Calculated properties

When an isolated slab with 5 metal-atom layers built from bulk ferroelectric Pca21 ZrO2 in the (101) orientation (without surface passivation, polar axis along [001], surfaces designated by the film's polarization as cut) is calculated with r2SCAN+rVV10 (remark: not checked against measurements; the film left that phase as it relaxed, and what it became depends on the search), the half the slab's total excess 2D stress along the 5.06 Å lattice vector (tensile positive) is -2.47 N/m, the excess stress per surface transverse to the 5.06 Å cell edge (positive values tensile) is 4.14 N/m and the unsigned excess shear stress τ per film face along the cell's 5.06 Å side is 0.85 N/m. When a free-standing (112) film of 8 cation layers cut from tetragonal (P42/nmc) Hf0.5Zr0.5O2 (indexed on a 3.6 × 3.6 × 5.2 Å cell, Hf and Zr in alternate planes, with 5 H2O taken up on each face per 37 Å² cell) is calculated with r2SCAN+rVV10 (remark: not checked against measurements; the film left that phase as it relaxed, and what it became depends on the search), the half the slab's total excess 2D stress along the 5.06 Å lattice vector (tensile positive) is -1.17 N/m, the excess stress per surface transverse to the 5.06 Å cell edge (positive values tensile) is -2.48 N/m and the unsigned excess shear stress τ per film face along the cell's 5.06 Å side is 0.02 N/m.